Simulation summary

1. gas-phase electron-impact dissociative ionization TaF₃ + e⁻ → F⁺ + TaF₂ + 2e⁻: r2SCAN-D4//ωB97X-D3(BJ) (remark: not checked against measurements; a ground state's spin is unsure) reaction threshold energy from thermochemistry at 0 K 24.00 eV
2. gas-phase dissociative ionization e⁻ + Ir(iPr-amd)(CO) → Ir(CO)⁺ + iPr-amd + 2 e⁻, iPr-amd: N,N'-diisopropylacetamidinato: r2SCAN-D4//ωB97X-D3(BJ) (remark: not checked against measurements) reaction threshold energy from thermochemistry at 0 K 12.37 eV
3. gas-phase ion-pair formation e⁻ + InMe2F → InMeF⁺ + CH3⁻ + e⁻: ωB97M-V//ωB97X-D3(BJ) (remark: not checked against measurements) reaction threshold energy from thermochemistry at 0 K 9.80 eV
4. reaction IrClBr₃(g) + e⁻ → IrBr₃⁺(g) + Cl⁻(g) + e⁻: CCSD(T)//ωB97X-D3(BJ) (remark: not checked against measurements; a ground state's spin is unsure) reaction threshold energy from thermochemistry at 0 K 7.82 eV
5. gas-phase dissociative ionization e⁻ + In(O)Me → InMe + O⁺ + 2 e⁻: r2SCAN-D4//ωB97X-D3(BJ) (remark: not checked against measurements) reaction threshold energy from thermochemistry at 0 K 17.30 eV
6. dissociative electron capture by gaseous B(CF₃)Cl₂ to give B(CF₃)Cl + Cl⁻: ωB97M-V//ωB97X-D3(BJ) (remark: not checked against measurements) reaction threshold energy from thermochemistry at 0 K 1.74 eV
7. the gas-phase dissociative electron attachment e⁻ + SiCl3(NH3) → SiCl3⁻ + NH3: B2GP-PLYP-D3(BJ)//ωB97X-D3(BJ) (remark: not checked against measurements) reaction threshold energy from thermochemistry at 0 K -2.56 eV
8. gas-phase ion-pair formation e⁻ + (CF3)2C=CH2 → CF3CCH2⁻ + CF3⁺ + e⁻, parent molecule: hexafluoroisobutene: B2GP-PLYP-D3(BJ)//ωB97X-D3(BJ) (remark: not checked against measurements) reaction threshold energy from thermochemistry at 0 K 11.66 eV
9. dissociative (e,2e) ionization of gas-phase SiCl(SH) to SH⁺ and neutral SiCl: CCSD(T)//ωB97X-D3(BJ) (remark: not checked against measurements) reaction threshold energy from thermochemistry at 0 K 13.96 eV
10. the gas-phase dissociative electron attachment e⁻ + ZrH2Cl2 → ZrHCl2 + H⁻: r2SCAN-D4//ωB97X-D3(BJ) (remark: not checked against measurements) reaction threshold energy from thermochemistry at 0 K 2.25 eV
11. gas-phase dissociative electron attachment e⁻ + ZrCl(OEt) → Zr(OEt)⁻ + Cl: CCSD(T)//ωB97X-D3(BJ) (remark: not checked against measurements; a ground state's spin is unsure) reaction threshold energy from thermochemistry at 0 K 4.65 eV
12. BFCl⁺ formation from gas-phase BFCl₂ (e⁻ + BFCl₂ → BFCl⁺ + Cl + 2e⁻): r2SCAN-D4//ωB97X-D3(BJ) (remark: not checked against measurements) reaction threshold energy from thermochemistry at 0 K 13.06 eV
13. gas-phase ion-pair formation e⁻ + ZnEt(nBu) → ZnEt⁻ + nBu⁺ (rearranged) + e⁻: B2GP-PLYP-D3(BJ)//ωB97X-D3(BJ) (remark: not checked against measurements) reaction threshold energy from thermochemistry at 0 K 9.14 eV
14. formation of the AsH₂⁺/OH⁻ ion pair in electron collisions with free AsH₂(OH) molecules: PBE0-D3(BJ)//ωB97X-D3(BJ) (remark: not checked against measurements) reaction threshold energy from thermochemistry at 0 K 11.08 eV
15. gas-phase dissociative electron attachment e⁻ + tBuOH → CH3C(CH2)(CH3)OH⁻ + H, parent molecule: tert-butanol: B2GP-PLYP-D3(BJ)//ωB97X-D3(BJ) (remark: not checked against measurements) reaction threshold energy from thermochemistry at 0 K 3.70 eV
16. the gas-phase dissociative ionization e⁻ + MgH(OMe) → Mg(OMe) + H⁺ + 2 e⁻: PBE0-D3(BJ)//ωB97X-D3(BJ) (remark: not checked against measurements) reaction threshold energy from thermochemistry at 0 K 16.42 eV
17. gas-phase dissociative ionization e⁻ + W(CO)5(CNMe) → W(CO)4(CNMe)⁺ + CO + 2 e⁻, CNMe: methyl isocyanide: B2GP-PLYP-D3(BJ)//ωB97X-D3(BJ) (remark: not checked against measurements) reaction threshold energy from thermochemistry at 0 K 9.55 eV
18. dissociative electron capture by gaseous SnF₃Cl to give SnF₂Cl + F⁻: r2SCAN-D4//ωB97X-D3(BJ) (remark: not checked against measurements) reaction threshold energy from thermochemistry at 0 K 1.21 eV
19. the gas-phase dissociative ionization e⁻ + ReF4 → ReF3⁺ + F + 2 e⁻: r2SCAN-D4//ωB97X-D3(BJ) (remark: not checked against measurements) reaction threshold energy from thermochemistry at 0 K 13.65 eV
20. gas-phase dissociative ionization e⁻ + PH2(tBu) → PH(tBu) + H⁺ + 2 e⁻: PBE0-D3(BJ)//ωB97X-D3(BJ) (remark: not checked against measurements) reaction threshold energy from thermochemistry at 0 K 16.95 eV
21. gas-phase electron-impact dissociative ionization PO₂I + e⁻ → O⁺ + POI + 2e⁻: PBE0-D3(BJ)//ωB97X-D3(BJ) (remark: not checked against measurements) reaction threshold energy from thermochemistry at 0 K 18.79 eV
22. gas-phase dissociative ionization e⁻ + AlMe2Et → AlMeEt⁺ + CH3 + 2 e⁻: ωB97M-V//ωB97X-D3(BJ) (remark: not checked against measurements) reaction threshold energy from thermochemistry at 0 K 9.57 eV
23. gas-phase dissociative electron attachment e⁻ + SiMe3(NH2) → SiMe3⁻ + NH2: r2SCAN-D4//ωB97X-D3(BJ) (remark: not checked against measurements) reaction threshold energy from thermochemistry at 0 K 3.66 eV
24. gas-phase dissociative electron attachment e⁻ + GeMeCl → GeCl⁻ + CH3: B2GP-PLYP-D3(BJ)//ωB97X-D3(BJ) (remark: not checked against measurements) reaction threshold energy from thermochemistry at 0 K 1.43 eV
25. gas-phase ion-pair formation e⁻ + TeCl(NHMe) → TeCl⁻ + NHMe⁺ (rearranged) + e⁻: PBE0-D3(BJ)//ωB97X-D3(BJ) (remark: not checked against measurements) reaction threshold energy from thermochemistry at 0 K 5.96 eV
26. reaction AsBr₃(g) + e⁻ → AsBr₂⁺(g) + Br⁻(g) + e⁻: B2GP-PLYP-D3(BJ)//ωB97X-D3(BJ) (remark: not checked against measurements) reaction threshold energy from thermochemistry at 0 K 7.64 eV
27. gas-phase dissociative ionization e⁻ + TiF4(PMe3) → TiF4⁺ + PMe3 + 2 e⁻: ωB97M-V//ωB97X-D3(BJ) (remark: not checked against measurements) reaction threshold energy from thermochemistry at 0 K 15.02 eV
28. gas-phase ion-pair formation e⁻ + VMe2 → VMe⁺ + CH3⁻ + e⁻: ωB97M-V//ωB97X-D3(BJ) (remark: not checked against measurements; a structure keeps a stray imaginary mode) reaction threshold energy from thermochemistry at 0 K 9.08 eV
29. gas-phase dissociative electron attachment e⁻ + AlCl2(NEt2) → AlCl2⁻ + NEt2: ωB97M-V//ωB97X-D3(BJ) (remark: not checked against measurements) reaction threshold energy from thermochemistry at 0 K 1.58 eV
30. WCl₂⁺ formation from gas-phase WSCl₂ (e⁻ + WSCl₂ → WCl₂⁺ + S + 2e⁻): ωB97M-V//ωB97X-D3(BJ) (remark: not checked against measurements; a ground state's spin is unsure) reaction threshold energy from thermochemistry at 0 K 13.48 eV
31. gas-phase dipolar dissociation e⁻ + SnF₄(OH₂) → SnF₄⁻ + H₂O⁺ + e⁻: r2SCAN-D4//ωB97X-D3(BJ) (remark: not checked against measurements) reaction threshold energy from thermochemistry at 0 K 10.57 eV
32. gas-phase dissociative electron attachment e⁻ + SiMe3(NHSiMe3) → SiMe2(NHSiMe3) + CH3⁻: B2GP-PLYP-D3(BJ)//ωB97X-D3(BJ) (remark: not checked against measurements) reaction threshold energy from thermochemistry at 0 K 3.89 eV